1. Hf2ZnSi (#11): HSE06 hybrid DFT density of states within about 0.2 eV of the Fermi level 0.414 states/eV per atom
2. Fe7Co2 (#164): HSE06 hybrid DFT density of states within about 0.2 eV of the Fermi level 0.421 states/eV per atom, spin polarisation near the Fermi level -55.88 %, largest spin moment on one atom 3.073 μB
3. V4SnC2Se (11-20) surface (#187), 6.2 Å thick film: r2SCAN meta-GGA density of states within about 0.2 eV of the Fermi level 0.674 states/eV per atom
4. LiSr2RuO6 (#87): r2SCAN+rVV10 density of states within about 0.2 eV of the Fermi level 0.370 states/eV per atom, spin polarisation near the Fermi level 93.43 %, largest spin moment on one atom 0.612 μB
5. Tm2Ni2Al (Immm): PBEsol+SOC density of states within about 0.2 eV of the Fermi level 4.033 states/eV per atom, largest spin moment on one atom 1.175 μB, largest orbital moment on one atom, in size 2.243 μB
6. ZrAuCu, (100)-oriented film, roughly 8 Å in thickness, outermost Au sites occupied by Pt: HSE06 hybrid DFT density of states within about 0.2 eV of the Fermi level 0.393 states/eV per atom, spin polarisation near the Fermi level 12.34 %, largest spin moment on one atom 0.442 μB
7. IrCoAl2, (110)-oriented film, roughly 10 Å in thickness, outermost Al sites occupied by Ge: r2SCAN meta-GGA density of states within about 0.2 eV of the Fermi level 0.303 states/eV per atom
8. MnP-type RhGe (001) surface, 12.9 Å thick film: DFT-LDA density of states within about 0.2 eV of the Fermi level 0.472 states/eV per atom
9. YScPd (P-62m): r2SCAN meta-GGA density of states within about 0.2 eV of the Fermi level 1.134 states/eV per atom
10. EuRhSi3 (#107): HSE06 hybrid DFT density of states within about 0.2 eV of the Fermi level 0.292 states/eV per atom, spin polarisation near the Fermi level 10.82 %, largest spin moment on one atom 6.842 μB
11. Ti6Sn2O (P-3m1), (0001) surface, 14.2 Å film: SOGGA density of states within about 0.2 eV of the Fermi level 1.214 states/eV per atom
12. Ta2NbC3 (001) surface (#63), 6.7 Å thick film: DFT (PBEsol) density of states within about 0.2 eV of the Fermi level 0.356 states/eV per atom
13. Mg3Sc4Ru (#123): BEEF-vdW density of states within about 0.2 eV of the Fermi level 0.781 states/eV per atom
14. SrCa5Mg4 (#123): HSE06 hybrid DFT density of states within about 0.2 eV of the Fermi level 0.788 states/eV per atom
15. CaZrIr2Al (#119): r2SCAN meta-GGA density of states within about 0.2 eV of the Fermi level 0.476 states/eV per atom
16. Ru5Ir4 (#139): r2SCAN meta-GGA density of states within about 0.2 eV of the Fermi level 0.883 states/eV per atom